DFT results

Q: What does r2SCAN+rVV10 give for Bi$_2$Sn$_2$Ca$_5$ [Cmce, No. 64]?
A: The computed E$_g$^SOC is 0.00 eV.

Q: What does r2SCAN meta-GGA give for SnPd$_{12}$La$_4$ [Im-3m, No. 229]?
A: The computed E$_g$^SOC is 0.00 eV.

Q: What does r2SCAN meta-GGA give for ZnAuIrNb [P4mm, No. 99]?
A: The computed E$_g$^SOC is 0.00 eV.

Q: What does r2SCAN meta-GGA give for IrRhLa$_2$Ge$_4$ [Amm2, No. 38]?
A: The computed E$_g$^SOC is 0.00 eV.

Q: What does r2SCAN meta-GGA give for Zn$_6$Au$_4$Ca [P-6m2, No. 187]?
A: The computed E$_g$^SOC is 0.00 eV.

Q: What does r2SCAN meta-GGA give for BiAgZr$_6$ [Fmmm, No. 69]?
A: The computed E$_g$^SOC is 0.00 eV.

Q: What does r2SCAN meta-GGA give for Rh$_4$ZrHf$_2$Si$_4$ [Immm, No. 71]?
A: The computed E$_g$^SOC is 0.00 eV.

Task: estimate the r2SCAN meta-GGA result for ReThB$_4$ [Cmmm, No. 65].
Answer: computed E$_g$^SOC 0.00 eV

Task: estimate the r2SCAN+rVV10 result for Bi$_5$Pd$_3$Ba$_2$ [Ibam, No. 72].
Answer: computed E$_g$^SOC 0.00 eV

Q: What does r2SCAN+rVV10 give for MnAg$_2$Te$_3$ [C2/c, No. 15]?
A: The computed E$_g$^SOC is 0.00 eV.

Q: What does r2SCAN meta-GGA give for Au$_2$ScSb [P4/mmm, No. 123]?
A: The computed E$_g$^SOC is 0.00 eV.

Task: estimate the r2SCAN meta-GGA result for Al$_2$Pt$_8$Mn [C2/m, No. 12].
Answer: computed E$_g$^SOC 0.00 eV